| Compound | Functional | Hirshfeld (stockholder) charge on the silicon atom at the site of reaction in the product [e] |
|---|---|---|
| homogeneous gas reaction SiF4 + SiF2 → SiF3SiF3 (bond insertion) | ωB97X-D3(BJ) | 0.52 |